Computed values

gas-phase reaction CH3N(CH3)CHCH2 → CH3N(CH2)CHCH2 + H by a collision-limit estimate on PBE0-D3(BJ) with Lindemann falloff (remark: not checked against measurements) => log10 of the upper limit to the rate constant in s⁻¹ at 300 °C in 100 Pa of N2 -16.1
a-InGaZnO4 with a surface OH coverage of 6.9 per nm², reaction O-H* + Ru(EtCp)2 → O-Ru(EtCp)* + EtCpH (Ru(EtCp)2 = bis(ethylcyclopentadienyl)ruthenium) at a full inhibitor layer of butanethiol (bound by BuSH + OH* → C4H9S* + H2O; 5.2 per nm²), 1.16 nm² cell by optB88-vdW//r²SCAN+rVV10 (remark: not checked against measurements; from a constrained structure, not a true saddle; one patch of a glass that a learned potential made; the slab has a lower form) => TS energy relative to separated reactants 4.87 eV, Ea from the adsorbed state 5.84 eV, shift of the transition-state energy by the inhibitor, inhibited less uninhibited surface, each at its best site 4.55 eV
Si(111), with one OH on each top Si atom, etch step (*Si)3Si(OH) + HF(g) → (*Si)3SiF + H2O(g) (HF replacing OH), 1.15 nm² cell by ωB97M-V//r²SCAN+rVV10 with a CCSD(T) cluster correction (remark: r2SCAN+rVV10 missed its lab check on barriers) => intrinsic activation energy (relative to the adsorbed reactant) 0.93 eV, TS energy relative to separated reactants 0.27 eV, reverse activation energy from the adsorbed products 0.84 eV
bare W(110), surface W atom (bonded to 10 W, and to C of the adsorbate; level with the adsorbate-free surface's top heavy atom) beside the adsorbed product of the step SiMe3* → SiMe2* + Me* (earlier: SiMe3(NMe2) dissociates at its bond to NMe2), coverage 0.88 per nm² by PBEsol ΔSCF on r²SCAN+rVV10 geometries (remark: its lab check passed, but had no case like this; the product may have lower forms) => W 4f7/2 binding energy (referenced to the Fermi level, calibrated to one measured line) 31.20 eV, W 4f7/2 CLS relative to the substrate component -0.19 eV
wurtzite ZnO (P63mc), N on O's site next to interstitial H, charge +1, spin 1/2, about Cs symmetry, nucleus: N with 1 H at 1.03 Å and 3 Zn at 1.98 to 2.30 Å, part of the defect and with the most spin by r²SCAN on HSE06 geometries (remark: in a test radical the isotropic part was over 25% off the all-electron value) => isotropic hyperfine parameter A_iso of ¹⁴N 46.5 MHz, b(¹⁴N) in A∥ = a + 2b 32.0 MHz
rock salt-type Al0.67Sc0.33N:B (8.33% of cations), stress-free, one quasi-random Al28Sc16B4N48 cell by r²SCAN+rVV10 (remark: this method missed its lab check) => total energy difference with respect to the wurtzite phase 161.5 meV per formula unit
CHCHC* dissociation into CHCC* + H* on ScSi(010) (Sc/Si termination, c < a < b setting) by harmonic transition-state theory on r²SCAN+rVV10//rev-vdW-DF2 (remark: the same calculation in rev-vdW-DF2 missed its lab check on barriers) => log10 kf(200 °C) in s⁻¹ -3.4, log10 kf(300 °C) in s⁻¹ -0.5, log10 kf(400 °C) in s⁻¹ 1.6
gas-phase dissociation AlCl(OMe) → Al(OMe) + Cl by B2GP-PLYP-D3(BJ)//ωB97X-D3(BJ) (remark: not checked against measurements) => 0 K bond dissociation energy 2.97 eV